Simulation summary

When pyrochlore Cd₂Sb₂O₇ is calculated with DFT-r2SCAN, the formation enthalpy is -1.55 eV per atom. We ran DFT-r2SCAN on trigonal LiCaFeF₆ (P3̄1c) and found that its mass per unit volume is 3.25 g/cm³, its energy above the convex hull of competing phases is -8 meV per atom and its E_coh per atom is 4.80 eV per atom. When orthorhombic BaCS₃ (Pnma) is calculated with r2SCAN+rVV10, the formation enthalpy is -0.90 eV per atom. We ran DFT-PBEsol on PbMgSc2O5 (Cmcm) and found that its magnetic moment is 0.00 Bohr magnetons per atom.